First-principles data

Calculations on orthorhombic Cu2MnZrS4 (Fmm2) with PBEsol+SOC yield a largest local magnetic moment (spin contribution) of 3.958 μB and a highest atom-resolved orbital moment mL in absolute value of 0.004 μB.

With DD-r²SCANH, we obtain for hexagonal GdCuO2 (P6_3/mmc) (at 1.5 GPa) a largest local magnetic moment (spin contribution) of 6.944 μB.